rev-vdW-DF2//r2SCAN+rVV10 run on amorphous ZrF4, reaction Zr* + F* + C2H6(g) → Zr(C2H5)* + HF(g) at a top Zr atom (originally bonded to 6 F), 1.39 nm² cell (remark: not checked against measurements; one site of one small amorphous model) finished: reaction energy of the ligand's uptake = 2.24 eV
TASK on r2SCAN geometries run on ZnSe (F-43m) at a substitutional Li doping level of 6.9×10²⁰ cm⁻³ (Zn-site dopant fraction x = 3.12%), neutral dopants in a periodic supercell, undoped r2SCAN lattice parameters, without SOC (remark: not checked against measurements) finished: shift of the valence band edge on doping (aligned at the host's cores) = 0.043 eV, spectral weight kept by the valence band edge = 98 %, share of the valence band edge on Li = 0.3 %, shift of the conduction band edge on doping (aligned at the host's cores) = 0.099 eV, spectral weight kept by the conduction band edge = 97 %, share of the conduction band edge on Li = 0.2 %
LAK with a full core hole on r2SCAN geometries run on amorphous In-Ga-O with In:Ga = 3:1, hydroxyl's O at interstitial H (charge +1) (remark: such values missed their lab check; a learned potential made the glass; some sites aren't minima in HSE06; some sites include a lasting rearrangement of the glass) finished: onset of the O K-edge absorption (where the cross-section reaches 0.25 Mb, with 1 eV broadening, calibrated to ZnO's measured peak, mean over the 3 sites where it's bonded to 1 In and 1 Ga) = 533.36 eV, centroid of the O K-edge absorption (over 528 to 548 eV, with 1 eV broadening, calibrated to ZnO's measured peak, mean over 33 sites) = 539.30 eV, centroid of the O K-edge absorption (over 528 to 548 eV, with 1 eV broadening, calibrated to ZnO's measured peak, lowest of 33 sites) = 538.80 eV, centroid of the O K-edge absorption (over 528 to 548 eV, with 1 eV broadening, calibrated to ZnO's measured peak, highest of 33 sites) = 540.31 eV, scatter (1σ) of the centroid of the O K-edge absorption (over 33 sites) = 0.34 eV, centroid of the O K-edge absorption (over 528 to 548 eV, with 1 eV broadening, calibrated to ZnO's measured peak, mean over the 9 sites where it's bonded to 2 In and 1 Ga) = 539.50 eV
ωB97X-D3(BJ) run on saddle point for the gas-phase ReCl₅ + SiH(CH₃)₃ → ReHCl₄ + SiCl(CH₃)₃ ligand-exchange reaction, triplet channel finished: Si-Cl distance (forming bond) = 2.53 Å, Si-Cl Mayer bond order (forming bond) = 0.45